Computed values

| compound | symmetry | system | method | remark | result |
|---|---|---|---|---|---|
| H-loss channel forming AsO⁻ in DEA to gaseous As(O)H | - | - | CCSD(T)//ωB97X-D3(BJ) | not checked against measurements | thermochemical threshold at 0 K 1.26 eV |
| TiSi2 | Cmcm | jump of one host Ti atom into a neighboring Ti vacancy, 3.53 Å jump with fractional vector 1, 0, 0 | r2SCAN + a wind-force scattering model | this method missed its lab check; its sign is often wrong in transition metals | wind effective valence times resistivity, K, with the current parallel to the atomic jump (negative sign for a wind force along the electron flow) -400 micro-ohm cm |
| monoclinic ZrO₂ | P2₁/c, no. 14 | Ag interstitial migration, path: the lowest for long-range travel, charge +1 | PBEsol | not checked against measurements | migration energy ΔEm 2.28 eV |
| the reaction HCOO* → CO2* + H* on Mo(321) | - | - | optB88-vdW//rev-vdW-DF2 | the same calculation in rev-vdW-DF2 missed its lab check | Ea from the adsorbed reactant 0.89 eV |
| Rh in place of one Ni atom 2.1 Å below the Al/Ni-terminated NiAl(110) surface | - | - | r2SCAN+rVV10 on rescaled rev-vdW-DF2 geometries | the same calculation in rev-vdW-DF2 missed its lab check on pure metals | substitution energy of Rh for Ni relative to solid Rh and ferromagnetic bulk Ni -0.71 eV; solute segregation energy (zero at the corresponding site 4.2 Å deep, negative where this site is more stable) 0.00 eV |
| OH adsorbed on Rh(111) already carrying 6.0 Cl adatoms per square nanometre | - | lateral cell area: 1.01 nm² | rev-vdW-DF2 | this method missed its lab check on clean surfaces | formation energy with H₂O(g) and H₂(g) as reference states 0.33 eV; adsorption energy penalty vs. the clean surface (positive = weaker binding) 0.35 eV |
| breaking of the silicon–silicon bond in Si(SiH₃)(OH)₂-SiH₃ (a molecular model of silicon) by the F⁻ anion with the NH₄⁺ cation in water | - | reactants plus 3 explicit H2O, preformed etchant complex conc. 1 M, associative mechanism | PBE0-D3(BJ)/SMD//B3LYP-D4 | this method missed its lab check | free energy of the product complex with respect to the isolated reactants at 25 °C -74.0 kJ/mol |
| amorphous oxide of In and Zn in the atomic ratio 1:1 | - | In atom (bonded to 5 O; 2.63 Å from the defect) at interstitial H (charge +1; as a hydroxyl; nearest metals In at 2.3 Å, Zn at 2.5 Å, In at 2.6 Å, In at 2.6 Å and In at 2.9 Å) | LAK on r2SCAN geometries | such values missed their lab check, which had only other elements; a learned potential made the glass | ¹¹⁵In C_Q 254 MHz |